- PdCd15Hg16O16Se16 [P1]: r²SCAN bulk elastic modulus 57 GPa
- Bi2CaSe4 [R-3m]: r²SCAN+rVV10 bulk elastic modulus 36 GPa
- HfBa7N6 [Pbcn]: r²SCAN+rVV10 bulk elastic modulus 59 GPa
- CrYO4F [C2/m]: r²SCAN bulk elastic modulus 77 GPa
- BiYCaSrO6 [P21]: r²SCAN bulk elastic modulus 131 GPa
- Mg2SrAs2 [P-3m1]: r²SCAN+rVV10 bulk elastic modulus 53 GPa
- CrMo8 [I4/mmm]: r²SCAN bulk elastic modulus 245 GPa
- MgGaF5 [P-1]: r²SCAN bulk elastic modulus 81 GPa